Crystal & Symmetry & Theory & Result \\
\hline
K2AsHF6 & P1 & r2SCAN+SOC & VB spin splitting 0.00 meV; conduction-electron spin splitting 11 meV; spin-splitting parameter α of the conduction band 0.13 eV Å \\
RbSnSeS2 & P-1 & r2SCAN+rVV10 shifted to the HSE06 gap & index of refraction for b-polarized light (589 nm) 2.23; refractive index for 589 nm light polarised at an angle of 22° to the a-axis 2.53; refractive index at 589 nm for light polarized nearly perpendicular to the ab plane 2.77 \\
W5Sb4 & I4/m & r²SCAN & imaginary part of the interband dielectric function at 0.5 eV 42; imaginary part of the interband dielectric function at 0.75 eV 48; imaginary part of the interband dielectric function at 1 eV 26; imaginary part of the interband dielectric function at 1.25 eV 21; imaginary part of the interband dielectric function at 1.5 eV 24; imaginary part of the interband dielectric function at 2 eV 15 \\
Hf2RuSi2 & Immm & r²SCAN & hyperbolic bandwidth 0.00 eV; interband ε_2 averaged over 800–2500 nm 39 \\
Mg2B & R3m & r²SCAN & B–B nearest-neighbor distance 1.81 angstrom; NN Mg–B separation 2.45 angstrom; Mg–Mg nearest-neighbor distance 3.14 angstrom \\
Sr2Ir2In3 & C2/m & r²SCAN & optical dielectric constant (real part, 633 nm) -2.5; imaginary permittivity ε″ at 633 nm 12 \\
HfNiP & P63/mmc & r²SCAN & average Bader volume of Hf 13.0 Å3; average Bader volume of Ni 13.1 Å3; average Bader volume of P 16.9 Å3 \\
TaCrB4 & P6/mmm & r²SCAN & imaginary part of the interband dielectric function at 3 eV 15; imaginary part of the interband dielectric function at 5 eV 8.6 \\
Hf3Pd3Sb4 & I-43d & r²SCAN & principal EFG component V_zz at the Hf site 4.51 ×10²¹ V/m²; EFG asymmetry parameter η at the Hf site 0.00; absolute value of the nuclear quadrupole coupling constant of hafnium 367 MHz; highest-frequency Hf NQR line 78.7 MHz; principal EFG component V_zz at the Sb site -12.3 ×10²¹ V/m²; EFG asymmetry parameter η at the Sb site 0.00 \\
MnHf(SO4)3 & R3c & r2SCAN+U & in-plane (ab) electron effective mass 3.9 m₀; m_e* along c 3.0 m₀ \\
Mg(HSeO3)2·4H2O & C2/c & r2SCAN+SOC & SOC-corrected r2SCAN band gap 5.39 eV \\
Sr2Bi3V3O14 & P-1 & r²SCAN & NN V–O separation 1.66 angstrom; NN Bi–O separation 2.13 angstrom; NN Sr–O separation 2.50 angstrom \\
Ti2VW & F-43m & r²SCAN & magnitude of the V spin magnetic moment with spin-orbit coupling 1.13 μB; magnitude of the W spin magnetic moment with spin-orbit coupling 0.43 μB; total spin magnetic moment with spin-orbit coupling 2.39 μB per formula unit \\
Fe2(TeO3)Cl2 & P21/m & r2SCAN+U+rVV10 & number of electrons in occupied 5p states per Te atom 1.9; centre of gravity of the occupied Te 5p states with respect to the top of the valence band -5.24 eV; number of electrons in occupied 3p states per Cl atom 5.6; centre of gravity of the occupied Cl 3p states with respect to the top of the valence band -2.86 eV \\
Ca2AgHgF8 & P-1 & r²SCAN & hole mass 14° off [10−1] 12 m₀; hole mass 23° off [101] 24 m₀ \\
CaSnSi4O10 & P4/ncc & r²SCAN & calculated direct band gap 3.92 eV; calculated band-gap energy (incl. SOC) 3.89 eV \\